Calculated properties

Within v2-sregTM, cubic IrNiSi(110) (#216) (thickness t = 3.8 Å) is found to have a D(E) averaged from about 0.2 eV below to about 0.2 eV above EF of 1.229 states/eV per atom.